r²SCAN run on K3Pd2H3 in R-3m finished: magnetic moment per atom = 0.00 μB/atom
PBEsol, quasi-harmonic to first order run on trigonal Ni2H3 in P-3m1 finished: average linear thermal expansion coefficient at room temperature (PBEsol) = 22.0 ×10⁻⁶ K⁻¹, average Grüneisen parameter at room temperature (PBEsol) = 2.87, αV BT (300 K, PBEsol) = 11.49 MPa/K
r²SCAN run on tetragonal MgPd5Se in P4/mmm finished: intraband plasma energy at the r2SCAN level = 3.32 eV, r2SCAN square-wire resistivity ρ (w = 8 nm, T = 300 K) = 40.2 micro-ohm cm, phonon-limited electrical resistivity at 77 K from the Ziman formula = 5.04 micro-ohm cm, temperature coefficient of resistivity (TCR) due to electron-phonon scattering at room temperature, calculated with r2SCAN = 0.35 % per K, Drude relaxation time at room temperature (r2SCAN) = 16.2 fs, resistivity anisotropy ρ_max/ρ_min (r2SCAN) = 1.58
r²SCAN run on orthorhombic La2Rh2Au in Cmmm finished: E_form = -0.80 eV/atom
r2SCAN+rVV10 run on orthorhombic AgTe3I in Pmna finished: crystal density = 6.01 g/cm³, E_compound − E_competing phases = 2 meV/atom, cohesive energy per atom = 2.54 eV/atom
r²SCAN run on LaAu3In3Sn in Pmm2 finished: cell volume per atom = 24.0 Å³ per atom
r²SCAN run on orthorhombic KLi2AlF6 in Imm2 finished: electronic contribution to the dielectric constant = 1.85
r²SCAN run on orthorhombic barium zinc fluoride in Cmc21 finished: maximum electromechanical coupling coefficient k_t² = 5.9 %, piezoelectric charge coefficient d33 along the direction of its maximum = 12.5 pC/N, maximum longitudinal piezoelectric stress coefficient = 0.68 C/m², maximum e31,f = 0.74 C/m², g33,max = 132.0 mV m/N, maximum piezoelectric energy-harvesting FOM (e31,f)²/(ε_0ε_r) = 4.3 GPa
r²SCAN run on tetragonal beryllium chromate in I-4 finished: crystal density = 2.33 g/cm³, cohesive energy per atom = 5.22 eV/atom
PBEsol, at 300 K with vibrations run on cubic NaBaIrH6 in F-43m finished: PBEsol volume at room temperature including vibrational effects = 13.27 Å³ per atom
PBEsol run on hexagonal Li8BaZn in P-6 finished: E_form = 0.03 eV/atom
r²SCAN run on rhombohedral ordered Na0.5Li0.5TaO2 in R3m (remark: without LO-TO splitting) finished: top zone-centre optical mode = 686 cm⁻¹